DFT results

tetragonal BiEr5Pt2 [I4/mcm]
functional: r2SCAN
DOS at the Fermi level: 0.73 per eV per atom

monoclinic CrMn2V8 [C2/m]
functional: r2SCAN
DOS at the Fermi level: 1.06 per eV per atom

orthorhombic Cu2In5Sr [Immm]
functional: r2SCAN
DOS at the Fermi level: 0.28 per eV per atom

orthorhombic SSn3Te2 [Immm]
functional: r²SCAN+rVV10
DOS at the Fermi level: 0.015 per eV per atom

monoclinic Nb2Te3 [C2/m]
functional: r²SCAN+rVV10
DOS at the Fermi level: 0.41 per eV per atom

RhPt2 [Immm]
functional: r2SCAN
DOS at the Fermi level: 1.10 per eV per atom

tetragonal CuHfNi2 [I4/mmm]
functional: r2SCAN
DOS at the Fermi level: 0.39 per eV per atom

tetragonal LaPd2Y2 [P4/mbm]
functional: r2SCAN
DOS at the Fermi level: 1.14 per eV per atom